Simulation summary

tetragonal CrO2 (110)/bcc V (100) interface; r2SCAN+rVV10; ideal work of separation (W_sep) 6.61 J/m^2; smallest cross-interface atomic separation 1.97 Å; Φ(CrO2) − Φ(V) 2.14 eV
1L-MoS2 supported on TiN (100); r2SCAN+rVV10 with HSE06 band edges (remark: this method failed a lab check: a barrier's change between two contacts, against spectra); E_c − E_F at the interface 0.134 eV; E_F − E_v at the interface 1.94 eV
orthorhombic CaSO4 (010)/scheelite-type ZrGeO4 (001) interface; r2SCAN+rVV10; ideal work of separation (W_sep) 0.701 J/m^2; smallest cross-interface atomic separation 2.50 Å; interfacial dipole shift -0.421 eV
L21 Co2FeAl (100)/PbFCl-type LaSF (001) interface; r2SCAN+rVV10 (remark: this method failed a lab check: work of separation); ideal work of separation (W_sep) 2.63 J/m^2
fcc Au (111)/trigonal Mg4Ta2O9 (0001) interface; r2SCAN+rVV10 (remark: this method failed a lab check: work of separation); ideal work of separation (W_sep) 0.844 J/m^2
interface of ZnS0.1875Te0.8125 with GaSb on InAs0.4375P0.5625(110); HSE06 + SOC; valence-band edge of ZnS0.1875Te0.8125 above that of GaSb -1.06 eV; theoretical band gap of ZnS0.1875Te0.8125 1.85 eV; theoretical band gap of GaSb 0.574 eV
hexagonal Ti (0001)/fluorite CaF2 (111) interface; r2SCAN+rVV10 (remark: this method failed a lab check: work of separation); ideal work of separation (W_sep) 0.753 J/m^2
amorphous Al0.5Si0.5N1.17 on 4H-SiC; dielectric-dependent PBE0 (remark: a learned potential made the glass); theoretical electronic band gap of the insulating layer 4.26 eV
I41md NbAs(001) on Pnma MoO3(100); r2SCAN+rVV10; smallest cross-interface atomic separation 1.86 Å; interfacial dipole shift -2.28 eV
LiTaO3 (10−10) with a Cu (111) overlayer; r2SCAN+rVV10 with HSE06 band edges; E_c − E_F at the interface 1.45 eV
interface of InAs with In0.25Al0.625Ga0.125As0.3125Sb0.6875 on InP(001); HSE06 + SOC; conduction-band edge of In0.25Al0.625Ga0.125As0.3125Sb0.6875 above that of InAs 1.15 eV; valence-band edge of InAs above that of In0.25Al0.625Ga0.125As0.3125Sb0.6875 -0.281 eV; theoretical band gap of InAs 0.319 eV; theoretical band gap of In0.25Al0.625Ga0.125As0.3125Sb0.6875 1.19 eV
I4/m Ti5Se4(100) on Pmc21 AlGaN2(010) [wurtzite (10-10)]; r2SCAN+rVV10 (remark: this method failed a lab check: work of separation); ideal work of separation (W_sep) 0.779 J/m^2
R-3c AlF3(01-12) on Pca21 HfO2(110), fit 2; r2SCAN+rVV10 with HSE06 band edges; valence-band edge of AlF3 above that of HfO2 -4.59 eV; conduction-band edge of AlF3 above that of HfO2 0.113 eV
interface of Zn0.375Cd0.625Se with Zn0.5Mg0.5Se on InP(001); HSE06 + SOC; conduction-band edge of Zn0.5Mg0.5Se above that of Zn0.375Cd0.625Se 0.766 eV; valence-band edge of Zn0.375Cd0.625Se above that of Zn0.5Mg0.5Se 0.379 eV; theoretical band gap of Zn0.375Cd0.625Se 1.62 eV; theoretical band gap of Zn0.5Mg0.5Se 2.76 eV
Sr3Au gate on a-ZrO2; r2SCAN with HSE06 band edges (remark: a learned potential made the glass; doubtful); E_F − E_v at the interface 4.42 eV
orthorhombic Al2VO4 (space group No. 74); DFT-r2SCAN; formation enthalpy -3.0 eV per atom